Within MACE-MPA-0 (machine-learned potential), the titanium platinum silicide Ti3PtSi4 in Pm is found to have a lowest zone-center optical phonon frequency (negative if imaginary) of 69.58 cm⁻¹. CuP2 in P21/c was studied in DFT-HSE06, where its computed lowest direct band-gap energy E_dir equals 1.588 eV. Within SevenNet-0 (machine-learned potential), TaNbMoP3 in R3 is found to have a bulk elastic modulus of 186 GPa. In experiments on LiCl (Fm-3m), the bulk modulus is 28.73 GPa (rock salt, 300 K, adiabatic, ultrasonic pulse). rock-salt LiCl in Fm-3m was studied in DFT (LDA), where its bulk elastic modulus equals 39 GPa. SrCaSn2O6 in Imm2 was studied in DFT (LDA), where its average volume per atom equals 12.6 A^3/atom. Within PBE+D3(BJ), the platinum tin niobium sulfide PtSn2Nb2S10 in Cm (+1.5% shear strain between [001] and [010]) (remark: doubtful: the cells may differ in a second way, such as a distortion that only some of them made, so their differences needn't come from the stated change) is found to have an average nearest-neighbor distance of 2.412 angstrom and a maximum distance from S to its first-shell neighbors of 2.754 angstrom. In experiments on InSb (F-43m), the bulk modulus is 46.9 GPa (298 K, from single-crystal elastic constants). NaCl-type InSb was studied in r²SCAN+SOC, where its bulk elastic modulus equals 54 GPa. Ti6CN5 in C2/m (+3% biaxial strain in the (001) plane) was studied in PET-OMat-S (machine-learned potential), where its average volume per atom equals 10.1 A^3/atom. Within DFT-PBE, Au2BiAsO8 in C2 is found to have a hole effective mass (harmonic mean over directions) of 4.259 m_0. Mg4SiGe in P4/mmm (-1.5% uniaxial strain along [100]) was studied in DFT-PBE, where its cell parameter along the c axis equals 6.399 angstrom, its crystal density equals 2.548 g/cm^3, its average nearest-neighbor distance equals 2.744 angstrom, its shortest center-to-vertex distance in the Ge coordination polyhedron equals 2.750 angstrom, its maximum distance from Ge to its first-shell neighbors equals 2.775 angstrom and its average lateral strain equals 0.276 %. the cadmium zinc sulfide Cd2ZnS3 in I-4m2 was studied in DFT-PBE, where its crystal density equals 4.457 g/cm^3, its average nearest-neighbor distance equals 2.472 angstrom, its a equals 4.059 angstrom, its cell parameter along the c axis equals 17.47 angstrom and its S-site bond length averaged over the 4 nearest neighbours equals 2.500 angstrom. the gallium aluminum nitride GaAlN2 in P3m1 (P3m1 order with 17% unlike pairs) was studied in DFT-PBE, where its crystal density equals 4.625 g/cm^3, its average nearest-neighbor distance equals 1.926 angstrom, its a equals 3.173 angstrom and its cell parameter along the c axis equals 15.41 angstrom.